{"compound": "CH2CH2CO on the (100) surface of iridium", "method": "optB88-vdW//rev-vdW-DF2", "remark": "the same calculation in rev-vdW-DF2 missed its lab check", "formation energy referenced to gas-phase CH4, H2O and H2 [eV]": 2.04}
{"compound": "a Ga vacancy near the interface of pseudomorphic Al0.25Ga0.75N on GaN(0001)", "system": "3.5 Å into the Al0.25Ga0.75N from interface 2, the N face, (000-1), of GaN against Al0.25Ga0.75N, at a site bonded to 4 N", "method": "HISS", "remark": "one site in one model; the same calculation in HSE06 missed its lab check", "Et − Ev (0/-1), GaN [eV]": 1.61, "Et − Ev (-1/-2), GaN [eV]": 2.12, "Et − Ev (-2/-3), GaN [eV]": 2.59}
{"compound": "gaseous InH2(iPr)", "system": "name: dihydrido(isopropyl)indium", "method": "G0W0@ωB97X-D3(BJ)//ωB97X-D3(BJ)", "remark": "not checked against measurements", "binding energy of occupied level 8, counted from the highest, with levels of like energy grouped [eV]": 15.3, "binding energy of occupied level 9, counted from the highest, with levels of like energy grouped [eV]": 18.9, "binding energy of occupied level 10, counted from the highest, with levels of like energy grouped [eV]": 22.2, "binding energy of occupied level 11, counted from the highest, with levels of like energy grouped [eV]": 23.9, "binding energy of occupied level 12, counted from the highest, with levels of like energy grouped [eV]": 24.3, "binding energy of occupied level 13, counted from the highest, with levels of like energy grouped [eV]": 24.8}
{"compound": "C2H6/β-Si3N4(0001) adsorption system, bare surface", "system": "coverage 0.67 per nm², reacted: split into C2H5 (on Si) and H (on N), 1 C-H bond opened", "method": "ωB97M-V//r2SCAN+rVV10", "remark": "not checked against measurements; the surface is metastable, as it has a lower form; other products may be lower", "E_ads for reactive adsorption from the gas phase (negative if exothermic) [eV]": -2.08}
{"compound": "TiCl4(g) + 6 SiH2I2(g) → TiSi2(s) + 4 SiClI3(g) + 6 H2(g)", "method": "rev-vdW-DF2", "remark": "this method missed its lab check, putting depositions too far uphill", "electronic contribution to the reaction energy [eV]": -0.29, "Gibbs reaction energy at 200 °C, all gases at 1 bar each [eV]": -1.48, "Gibbs reaction energy at 300 °C, all gases at 1 bar each [eV]": -1.69, "Gibbs reaction energy at 400 °C, all gases at 1 bar each [eV]": -1.92}
{"compound": "N_O defect near the Al2O3-on-GaN(0001) interface", "system": "GaN(000-1)/a-Al2O3, N face, interface 2, 4.6 Å into a-Al2O3, site coordinated by 3 Al", "method": "HISS", "remark": "one site in one model; the same calculation in HSE06 missed its lab check", "Et − Ev (+1/0), GaN [eV]": 1.46, "Et − Ev (0/-1), GaN [eV]": 2.23}
{"compound": "unsupported 6-cation-layer (001) slab cleaved from ferroelectric o-ZrO2 (Pca21)", "system": "c-axis polar slab, 1×2 periodicity, 2 × (OH⁻ on the positive, H⁺ on the negative face), 1 Nb_Zr and 1 N_O per 53 Å² cell, dopants in the top cation layer of the P− surface", "method": "r2SCAN+rVV10", "remark": "not checked against measurements", "minimum Nb–N distance [angstrom]": 3.89, "mean change of the bond vectors well away from the dopants [angstrom]": 0.00}
{"compound": "AlN(0001), with OH on three in four of the top Al atoms and H2O on the rest, after adsorbing 8.0 HCl per nm²", "system": "1.00 nm² cell", "method": "r2SCAN+rVV10", "remark": "a rebuilt layer, which a real surface needn't reach; the polar slab has an unscreened field; the starting surface has a lower form", "⟨q_Bader⟩ before modification, surface Al sites taking up 1 added Cl [e]": 2.52, "mean Bader charge of surface Al bonded to 1 added Cl, after modification [e]": 2.50, "dbb(Al–N), mean over intact back bonds, before modification, surface Al bonded to 1 added Cl [angstrom]": 1.884, "mean interatomic distance along intact Al–N back bonds in the modified surface, for surface Al binding 1 added Cl [angstrom]": 1.880}
{"compound": "amorphous oxide of Ga and Zn in the atomic ratio 1:1", "system": "Ga atom (with a share of the trapped electrons; neighbours O at 1.85, 1.88 and 2.09 Å; nearest metal Ga at 2.52 Å; 1.67 Å from the defect) at an O vacancy holding one H (charge -1; as H on metal; the missing O was bonded to 2 Ga and 1 Zn; nearest metals Ga at 1.2 Å, Ga at 1.7 Å, Zn at 2.7 Å, Ga at 3.5 Å and Zn at 3.6 Å)", "method": "HSE06 ΔSCF on r2SCAN geometries", "remark": "not checked against measurements; a learned potential made the glass; metals trap two of the electrons; without the cell's charged background, about 0.2 eV higher per unit of positive charge", "Ga 2p core-level shift (CLS) from the mean Ga binding energy in the pristine film [eV]": 0.03}
{"compound": "SiH2Cl2/ZrN(100) adsorption system with a bare substrate", "system": "molecular adsorption, coverage 0.73 nm⁻²", "method": "r2SCAN+rVV10", "remark": "at best metastable, as a reacted form is lower in r2SCAN+rVV10", "net QTAIM charge of the adsorbate [e]": -0.11, "work function change upon adsorption [eV]": 0.61}
{"compound": "an extra Co atom in amorphous Sc2O3", "system": "charge +1, Fermi level at mid-gap, mean over cells' lowest sites", "method": "HSE06 on r2SCAN geometries", "remark": "not checked against measurements; a learned potential made the glass", "insertion energy relative to an isolated Co atom [eV]": -2.77}
{"compound": "InMe3 adsorbed on bare amorphous HfO2", "system": "coverage 0.84 per nm², reacted: split into InC2H6 (on O) and CH3 (on Hf), 1 In-C bond opened", "method": "r2SCAN+rVV10", "remark": "not checked against measurements; one small patch, and a learned potential made the glass; other products may be lower", "E_ads for reactive adsorption from the gas phase (negative if exothermic) [eV]": -2.18}
{"compound": "Zr at the coincidence interface of Cu(111) with Al-terminated wurtzite AlN(0001)", "system": "most stable site, one solute atom per 0.72 nm², matched at 13:9 surface cells, rotated by 13.9°, AlN strained by -2.2% and -2.2%", "method": "r²SCAN", "remark": "an idealized interface, with no sites tried inside the AlN", "minimum Zr-Cu distance from the solute [angstrom]": 2.61, "minimum Zr-N distance from the solute [angstrom]": 2.79, "minimum Zr-Al distance from the solute [angstrom]": 2.89, "on-site moment of the Zr solute by Hirshfeld population analysis [μ_B]": 0.00, "Voronoi cell volume of the Zr solute [Å³]": 14.0}
{"compound": "Si-doped BP (F-43m, 6.7×10²⁰ cm⁻³, 1.56% of B sites substituted)", "system": "periodic charge-neutral doping, pristine r2SCAN lattice constants, SOC not included", "method": "LAK on r2SCAN geometries", "remark": "not checked against measurements", "Fermi level relative to the conduction band minimum in the rigid-band model of the undoped host with the same number of electrons [eV]": 0.188, "density of states at EF with the host bands unperturbed and EF shifted to give the same electron concentration [per eV per cm³]": 5.4e+21}
{"compound": "amorphous oxide of Ga and Zn in the atomic ratio 1:2", "system": "O atom (bonded to 2 Ga and 1 Zn; 3.46 Å from the defect) at interstitial H (charge -1; as a hydroxyl; nearest metals Zn at 2.5 Å, Ga at 2.5 Å, Zn at 2.6 Å, Ga at 2.7 Å and Zn at 2.8 Å)", "method": "r²SCAN", "remark": "such values missed their lab check; a learned potential made the glass; it may ionize in a larger cell; metals trap two of the electrons, and in HSE06 such forms are almost never as stable as charge +1", "¹⁷O QCC (C_Q) [MHz]": 5.69, "asymmetry parameter of the nuclear quadrupole interaction": 0.39}
{"compound": "InAs", "space_group": "F-43m, no. 216", "system": "compressive loading in the [100] direction, uniaxial stress state", "method": "r²SCAN", "transverse strain along [010] at 0.8% compressive strain [%]": 0.3, "transverse strain along [010] at 2% compressive strain [%]": 0.7, "transverse strain along [010] at 4% compressive strain [%]": 1.5, "transverse strain along [010] at 6% compressive strain [%]": 2.3, "transverse strain along [010] at 8% compressive strain [%]": 3.1, "transverse strain along [010] at 10% compressive strain [%]": 3.9}
{"compound": "OH-terminated α-cristobalite SiO2(101) with 4.9 OH nm⁻² as single silanols", "system": "reaction Ga-O-H* + SiH(NMe2)3 → Ga-O-SiH(NMe2)2* + HNMe2 (next cycle's ligand exchange; following O-H* + GaMe3 → O-GaMe2* + CH4 and then O-GaMe2* + H2O → O-GaMe(OH)* + CH4 and then O-GaMe(OH)* + H2O → O-Ga(OH)2* + CH4; the grafted Ga is bonded to one O and one OH of the surface), cell area 1.63 nm²", "method": "r2SCAN+rVV10", "remark": "includes a rearrangement of the surface; the starting surface has a lower form", "ZPE correction to the pre-reaction adsorption energy [eV]": 0.04}
{"compound": "zinc-blende GaAs", "space_group": "F-43m", "system": "interstitial W, charge +3, spin 3/2, about Td symmetry, nucleus: Ga with 4 As at 2.43 to 2.51 Å, 4.73 Å from the atom with the most spin, mean of 12 alike", "method": "HSE", "remark": "the isotropic part lacks core polarization", "A_iso(⁶⁹Ga) [MHz]": 2.21, "⁶⁹Ga anisotropic hyperfine parameter b (A∥ = a + 2b) [MHz]": 0.37}
{"compound": "interstitial W in a-SiOₓ with stoichiometry parameter x = 1.5", "system": "q = 0, average of the lowest-energy sites of the cells", "method": "DD-PBE0 on r2SCAN geometries", "remark": "not checked against measurements; the glass is a bond-switching model", "insertion energy relative to an isolated W atom [eV]": -2.80}
{"compound": "an adlayer of atomic H on Al-terminated Ni2Al3(10-11)", "system": "1.21 nm² cell", "method": "r2SCAN+rVV10//rev-vdW-DF2", "remark": "not checked against measurements", "E_f per adsorbate at 0.8 nm⁻² (average, referenced to H2(g)) [eV]": -0.48, "E_f per adsorbate at 4.1 nm⁻² (average, referenced to H2(g)) [eV]": -0.36, "E_f per adsorbate at 10.8 nm⁻² (average, referenced to H2(g)) [eV]": -0.23, "E_f per adsorbate at 12.4 nm⁻² (average, referenced to H2(g)) [eV]": -0.24}
{"compound": "zincite (ZnO)", "system": "Va_O-Cu_Zn complex, charge 0, spin 1/2, about Cs symmetry, nucleus: Cu with 3 O at 1.91 to 1.95 Å, part of the defect and with the most spin", "method": "r2SCAN on HSE06 geometries", "remark": "not checked against measurements; this charge is never the stable one; the sign means little, as η is near 1", "⁶³Cu quadrupole coupling constant CQ [MHz]": 62.9}
{"compound": "zinc- and zirconium-codoped wurtzite AlN, with 16.7% and 16.7% of cation sites occupied, respectively", "system": "(0001) layer under equibiaxial strain of -3%, one Al32Zn8Zr8N48 special quasi-random cell, domain-wall-free polarity inversion through the h-BN-like layered structure", "method": "GGA-PBEsol", "remark": "not checked against measurements", "polarization reversal barrier [meV per formula unit]": 473.2, "energy difference between the reversed and initial states at fixed dopant positions [meV per formula unit]": -7.1, "Ps = ΔP/2 along the c axis [μC/cm²]": 135.4}
{"compound": "Si", "space_group": "Fd-3m", "system": "interstitial Zr at the perfect 60° dislocation, Burgers vector 1/2⟨110⟩, line along ⟨110⟩, glide plane (111), core structure: glide set, with a 5/7 ring and its core atoms paired along the line, one defect per 15.4 Å of line", "method": "r²SCAN", "distance between Zr and its closest neighboring atom at the core, charge +1 [angstrom]": 2.62, "Löwdin Q(Zr), core site, charge state +1 [e]": 0.54, "Hirshfeld-projected atomic moment of zirconium at the dislocation core for defect charge +1 [μ_B]": 0.28, "separation between the most favourable binding site and the centre of the dislocation core in charge state +1 [angstrom]": 2.2, "Voronoi excess volume, before segregation, of its most favourable core site at charge +1 [%]": 6.7}
{"compound": "Ta segregant at the coincidence interface between Rh(111) and β-Si3N4(0001)", "system": "solute occupying an Rh site 0.8 Å from the interface plane, one per 1.56 nm², surface cells matched 25:3, rotated by 30°, Si3N4 strained 2% and 2%", "method": "r²SCAN", "remark": "not checked against measurements; an idealized interface, with no sites tried inside the Si3N4", "E_seg relative to a substitutional site in bulk Rh (negative if bound) [eV]": -0.39}
{"compound": "OsAl", "space_group": "Pm-3m, no. 221", "system": "vacancy-mediated migration of Ta, on the Al sublattice, in a pair with one Al vacancy", "method": "RPBE on r2SCAN geometries", "remark": "not checked against measurements; in the lowest pair an atom of Os has filled the Al vacancy and left its own site empty", "binding energy of the solute–vacancy pair (positive values mean binding) [eV]": 0.02}
{"compound": "rutile GeO2", "space_group": "P42/mnm", "system": "Si on Ge's site next to a vacancy of O, in its lowest form at each charge", "method": "DD-r2SCAN", "remark": "not checked against measurements", "P_min (q = +2, EF at VBM), lowest principal value of the elastic dipole tensor Pij (P > 0 for expansion) [eV]": -11.4, "intermediate principal double-force moment of the defect (elastic dipole, positive = expansive), charge +2, Fermi level at the top of the valence band [eV]": -2.8, "maximum principal elastic dipole, charge +2, EF − E_VBM = 0 (positive for expansion) [eV]": 9.8}
{"compound": "BPSG with an atomic ratio B:P:Si = 3:2:14 (modeled as Si28B6P4O75)", "system": "reaction Si-O + H2S → Si-SH + H-O of one molecule with one Si-O bond, local geometry of one 1.66 Å bond selected for an energetically low transition state: target Si linked to 4 O, outgoing O to 1 P and 1 Si at 123° relative to the reacting bond", "method": "PBE0-D3(BJ) on r2SCAN+rVV10 geometries", "remark": "the glass is a bond-switching model", "calculated gamma-point energy gap of the simulation cell before exposure to the molecule [eV]": 7.81, "calculated Eg(Γ) of the cell in the reactant complex [eV]": 5.96, "calculated Γ-point band gap of the cell at the transition state [eV]": 7.31, "calculated Γ-point electronic gap of the cell in the reaction's final state [eV]": 6.70}
{"compound": "polar orthorhombic (Pca21) HfO2 with Y on 6.25% of the cation sites and Nb on 6.25% of the cation sites", "system": "(001) film at +2% biaxial strain, one quasi-random Hf28Y2Nb2O64 cell, uniform polarization reversal with the polar and spacer layers swapping roles", "method": "r²SCAN", "remark": "the same calculation in r2SCAN+rVV10 missed its lab check; real films switch at far lower fields", "intrinsic coercive field from max. dE/dP along the path, forward switching [MV/cm]": 24.4, "backward-switching intrinsic Ec, from the steepest gradient of the energy–polarization path [MV/cm]": 34.0}
{"compound": "ordered GeSe0.25S0.75", "space_group": "P-1, no. 2", "system": "N_S, ordered alloy, Wyckoff position 2i, coordinated by 3 Ge at an average distance of 2.44 Å", "method": "r2SCAN+rVV10", "Bader charge of the N atom in charge state -1 [e]": -1.55}
{"compound": "vacancy of Sn beside an adatom of H in free-standing monolayer 1T-SnS2", "method": "HSE", "remark": "such values missed their lab check", "trap level Et − Ev (-1/-2) [eV]": 3.14, "trap depth Ec − Et (-1/-2) [eV]": -0.62, "ε(-1/-2) − E_vac [eV]": -4.30}
{"compound": "a-InGaZnO (In:Ga:Zn = 4:2:3)", "system": "O atom (bonded to 3 In; 3.51 Å from the defect) at an O vacancy holding one H (charge -1; as H on metal; the missing O was bonded to 3 In and 1 Zn; nearest metals In at 2.0 Å, In at 2.0 Å, Zn at 2.3 Å, In at 2.7 Å and Zn at 3.2 Å)", "method": "HSE06 on r2SCAN geometries", "remark": "such values missed their lab check; a learned potential made the glass; it may ionize in a larger cell; metals trap two of the electrons, and in HSE06 such forms are almost never as stable as charge +1", "¹⁷O QCC (C_Q) [MHz]": 4.27}
{"compound": "initially clean cubic TaN(100) after adsorption of 10.4 F atoms per nm²", "system": "reaction F(g) → F(surface), 0.77 nm² supercell", "method": "rev-vdW-DF2//r2SCAN+rVV10", "remark": "not checked against measurements; r2SCAN+rVV10's magnetism here may be an artefact; the starting surface has a lower form", "average reaction energy from zero to this coverage [eV]": -5.59}